formula; space group; system; method; remark; E_surf [J m-2]
RuSeS(011) surface; #31; -; r²SCAN; may be polar; 1.26
ZrGe7O16(010) surface; #71; -; r²SCAN; -; 0.95
CuAl3PN5(110) surface; #113; -; r2SCAN+rVV10; -; 2.59
Ag3VTe4; P-43m; (211) surface; r2SCAN+rVV10; may be polar; 0.50
MgCoSi(001) surface; #129; spin polarisation off; r²SCAN; -; 0.95
LaInS2(0001) surface; #194; -; r2SCAN+rVV10; may be polar; 0.67
Cu2IBr3; Imm2; (001) surface; r²SCAN; -; 0.03
Ta2NbW4Re2; I4/mmm; (114) surface; r²SCAN; -; 3.66